First-principles data

Within DFT (r2SCAN), K migration by the interstitial mechanism in wurtzite BeO [P63mc] (path: the lowest for long-range travel within one plane, charge +1) (remark: not checked against measurements) is found to have a migration energy of 1.14 eV, a ΔV_m (> 0 if the migration barrier rises under compression) of 0.2 Å³, a strain derivative of the migration barrier for biaxial strain in the (001) plane (tensile positive) of 240 meV/%, a min. dE_m/dε over orientations (uniaxial stress ∥ [100], tensile ε > 0) of 82 meV/% and a largest (most positive) strain coefficient of the migration energy among orientations, under uniaxial tension along [100] of 108 meV/%.

Migration of the Sb interstitial in Ti2N [P4_2/mnm, No. 136] was studied in DFT (r2SCAN) (remark: not checked against measurements), where its activation energy for migration in the [001] direction equals 0.86 eV, its 3D migration barrier equals 2.19 eV and its transition-state solution energy of Sb, highest saddle, vs. elemental bulk Sb equals 6.73 eV.

Ni diffusing by the vacancy mechanism in ScAl [Pm-3m, No. 221] (substituting for Al, as a complex with a vacant Al site) was studied in PBEsol on r²SCAN geometries (remark: not checked against measurements; the whole cell distorts, so it may depend on the cell's size; activation energies built on it missed their lab check), where its 3D migration barrier equals 2.36 eV and its highest transition-state energy among the impurity hops, referenced to the ground-state impurity–vacancy complex equals 2.36 eV.

Migration of the Nb interstitial in MoSi2 [I4/mmm, No. 139] was studied in PBEsol on r²SCAN geometries (remark: not checked against measurements), where its migration barrier within the (001) plane equals 1.63 eV, its E_m (3D), upper bound equals 3.37 eV, its energy of the true interstitial relative to the lowest-energy configuration, in which it occupies a host site equals 0.40 eV and its activation energy for migration as a true interstitial, with no stop on a host atom's site equals 1.23 eV.